DFT results

With RPBE, we obtain for Fe-site Ta impurity at the edge dislocation (b = 1/2⟨111⟩) in cubic Fe in Im3̄m (Burgers vector 1/2⟨111⟩, line along ⟨112⟩, glide plane (110), one defect per 7.0 Å of line) (remark: functionals differ widely in iron) a Hirshfeld μ(Ta), bulk site of 0.58 μ_B.